Task: estimate the PET-OMAD-S (machine-learned potential) result for tetragonal InAl2P2As (I-4m2, No. 119) (-3.6% uniaxial strain along [110], other dimensions held).
Answer: E_strained − E_unstrained 9.592 meV per atom and longitudinal stress in uniaxial tension (+) or compression (−) -3.787 GPa

Q: What does DFT (PBEsol) give for wurtzite ZnO (P63mc, No. 186) (+0.8% biaxial strain in the (10-10) plane)?
A: The E_strained − E_unstrained is 0.542 meV per atom and the average in-plane stress (σxx + σyy)/2 (tensile > 0) is 1.460 GPa.

Q: What does rVV10 give for orthorhombic HgSe (Pnma, No. 62) (-1.5% biaxial strain in the (100) plane)?
A: The E_strained − E_unstrained is 2.184 meV per atom and the average in-plane stress (σxx + σyy)/2 (tensile > 0) is -0.779 GPa.

Q: What does DFT (PBEsol) give for orthorhombic MnAlSn (Pnma, No. 62) (-0.8% biaxial strain in the (001) plane)?
A: The E_strained − E_unstrained is 1.042 meV per atom and the average in-plane stress (σxx + σyy)/2 (tensile > 0) is -1.386 GPa.

Task: estimate the AM05 result for zinc-blende GaSb (F-43m, No. 216) (+2.25% shear strain between [110] and [001]).
Answer: E_strained − E_unstrained 1.713 meV per atom and shear stress 0.869 GPa

Task: estimate the MACE-MPA-0 (machine-learned potential) result for In4Sb3Bi (P-43m) (+4.5% biaxial strain in the (001) plane, other dimensions held).
Answer: E_strained − E_unstrained 36.29 meV per atom and average in-plane stress (σxx + σyy)/2 (tensile > 0) 3.136 GPa

Task: estimate the PET-OMat-S (machine-learned potential) result for tetragonal AgLi2PS4 (I-42m, No. 121) (+2.25% shear strain between [100] and [001]).
Answer: E_strained − E_unstrained 0.584 meV per atom and shear stress 0.403 GPa

Q: What does r2SCAN meta-GGA give for cubic ZnSe (+0.75% uniaxial strain along [110])?
A: The E_strained − E_unstrained is 0.324 meV per atom and the longitudinal stress in uniaxial tension (+) or compression (−) is 0.607 GPa.

Task: estimate the MACE-MPA-0 (machine-learned potential) result for monoclinic HfTi4Mn (C2/m, No. 12) (-1.2% biaxial strain in the (001) plane).
Answer: E_strained − E_unstrained 3.337 meV per atom and average in-plane stress (σxx + σyy)/2 (tensile > 0) -2.666 GPa

Task: estimate the PET-OMat-S (machine-learned potential) result for CaHgI2 (R-3m) (+3% biaxial strain in the (11-20) plane).
Answer: E_strained − E_unstrained 2.743 meV per atom and average in-plane stress (σxx + σyy)/2 (tensile > 0) 0.288 GPa

Task: estimate the MACE-MPA-0 (machine-learned potential) result for ZrNiCuAl (F-43m) (+1.5% biaxial strain in the (001) plane).
Answer: E_strained − E_unstrained 3.286 meV per atom and average in-plane stress (σxx + σyy)/2 (tensile > 0) 2.400 GPa

Q: What does OFR2 give for cubic Au (Fm-3m, No. 225) (+1.5% uniaxial strain along [001]) (remark: doubtful: the k-mesh, or the interpolation on it, may be too coarse)?
A: The E_strained − E_unstrained is -0.369 meV per atom and the longitudinal stress in uniaxial tension (+) or compression (−) is 0.144 GPa.